Within HSE06 on r²SCAN geometries, an O atom (bonded to 3 Ga and 1 Zn; to 2 Ga and 1 Zn without the defect; 2.30 Å from the defect) at an O vacancy holding one H (charge -1; as H on metal; the missing O was bonded to 1 In and 2 Ga; nearest metals In at 1.8 Å, Ga at 1.8 Å, Ga at 2.4 Å, Ga at 3.2 Å and Ga at 3.3 Å) in amorphous mixed oxide of indium, gallium and zinc in the atomic proportions 1:4:1 (remark: such values missed their lab check; a learned potential made the glass; metals trap two of the electrons, and in HSE06 such forms are almost never as stable as charge +1) is found to have a ¹⁷O quadrupolar coupling constant C_Q of -3.20 MHz.